First-principles data

Q: What does r²SCAN give for Cd3PbSeTe3 in R3m?
A: The CBM effective mass is 0.23 m_0.

Task: estimate the PBEsol result for Cs3RbCu2P2 in Pm (-2.4% biaxial strain in the (100) plane) (remark: doubtful).
Answer: average ε_∞ 7.322 and long-wavelength index of refraction (isotropic average) 2.706

Q: What does r²SCAN give for Li3NbS3Te in R3m?
A: The static dielectric constant is 4.3.

Task: estimate the CAM-B3LYP result for MgTl2SiSe4 in I-42m (-1% biaxial strain in the (001) plane).
Answer: calculated E_g 3.50 eV

Task: estimate the BEEF-vdW result for NiAsTe in P3m1.
Answer: formation energy -0.11 eV/atom

Q: What does HSE06 give for LiCuSe in P-6m2?
A: The mass density is 4.548 g/cm³, the average nearest-neighbor distance ⟨d_NN⟩ is 2.566 Å, the unit-cell parameter a is 4.046 Å, the unit-cell parameter c is 3.850 Å and the average Li-site bond length (12 nearest neighbors) is 3.027 Å.

Q: What does r²SCAN give for KGaSi in P63/mmc?
A: The atomic volume is 27.0 Å^3/atom.

Task: estimate the PBEsol result for HfMoSi in P-62m.
Answer: formation energy -0.68 eV/atom

Task: estimate the PET-OMAD-S (machine-learned potential) result for the Zr-Au-Mg compound ZrAuMg4 in P6/mmm.
Answer: lowest Γ-point phonon frequency excluding acoustic modes (imaginary reported as negative) -92.40 cm^-1

Q: What does r²SCAN give for the La-Pd-Pt-Bi compound La4Pd3PtBi4 in P-43m?
A: The atomic volume is 27.7 Å^3/atom.

Q: What does r2SCAN-L give for the Ca-Ag-Cu compound CaAg2Cu4 in I4/mmm?
A: The electronic DOS in a window of about ±0.2 eV centered on the Fermi energy is 0.340 states/eV per atom.

Task: estimate the PBEsol result for KYO2 (potassium yttrium oxide) in P63/mmc.
Answer: atomic volume 15.7 Å^3/atom

Q: What does HSEsol give for CdZn2S2Se in P3m1?
A: The calculated E_g is 2.15 eV.

Q: What does r²SCAN give for the Pt-Cu-Ni compound Pt2Cu5Ni in I4/mmm (+1% biaxial strain in the (100) plane)?
A: The unit-cell parameter c is 7.440 Å, the mass density is 12.73 g/cm³, the average nearest-neighbor distance ⟨d_NN⟩ is 2.568 Å, the minimum first-shell distance around Cu is 2.568 Å, the maximum first-shell bond length around copper is 2.617 Å and the strain perpendicular to the (100) plane is -0.894 %.

Q: What does r²SCAN give for LaNi3Si (lanthanum nickel silicide) in P4mm?
A: The atomic volume is 15.7 Å^3/atom.

Task: estimate the PBEsol result for ordered MgSe0.5Te0.5 in I-42d (remark: without LO-TO splitting).
Answer: highest Γ-point phonon frequency 301 cm^-1

Q: What does r²SCAN give for ScAl5N6 (scandium aluminum nitride) in P3m1 (+1.5% biaxial strain in the (0001) plane)?
A: The lowest Γ-point phonon frequency excluding acoustic modes (imaginary reported as negative) is 95.72 cm^-1, the average κ_L at room temperature is 93.56 W m⁻¹ K⁻¹, the lattice thermal conductivity perpendicular to the c axis at room temperature is 121.3 W m⁻¹ K⁻¹ and the isotropic average of the lattice thermal conductivity tensor at room temperature in the absence of isotopic disorder is 93.63 W m⁻¹ K⁻¹.

Q: What does r2SCAN+D3(BJ)-ATM give for Sb4O7 in P-1 (remark: without LO-TO splitting)?
A: The highest Γ-point phonon frequency is 779 cm^-1.

Task: estimate the OFR2 result for BaSr2FeO5 (barium strontium iron oxide) in Immm (remark: doubtful: the k-mesh, or the interpolation on it, may be too coarse).
Answer: largest local magnetic moment (spin contribution) 2.397 μ_B

Q: What does LDA give for GaAlNP in P-4m2?
A: The atomic volume is 14.8 Å^3/atom.

Task: estimate the HSE06 result for Cs2InBiIBr5 in P1.
Answer: calculated direct gap E_g,dir 1.150 eV

Q: What does HSE06 give for Pb5SnSe3Te3 in P3m1?
A: The calculated direct gap E_g,dir is 0.782 eV.

Q: What does HSE06 give for ScIn2Ga2N5 (scandium indium gallium nitride) in R3m?
A: The calculated direct gap E_g,dir is 1.608 eV.

Task: estimate the PBEsol result for KCd2AlSe4 in I-4 (at 2 GPa).
Answer: lowest Γ-point phonon frequency excluding acoustic modes (imaginary reported as negative) 15.56 cm^-1